First-principles data

| crystal | case | functional | remark | quadrupole coupling C_Q of ¹⁷O [MHz] | field-gradient asymmetry η |
|---|---|---|---|---|---|
| amorphous InGaZnO4 of low density (5.53 g/cm³) | O atom (of a hydroxyl; neighbours Ga at 1.94 Å (which has 4 O), Zn at 2.08 Å (4 O), Zn at 2.11 Å (4 O); H at 0.986 Å; 0.99 Å from the defect) at interstitial H (charge +1; as a hydroxyl; nearest metals Zn at 2.5 Å, Ga at 2.5 Å, Zn at 2.5 Å, Ga at 2.7 Å and Zn at 3.0 Å) | HSE06 on r2SCAN geometries | such values missed their lab check; a learned potential made the glass | -5.39 | 0.61 |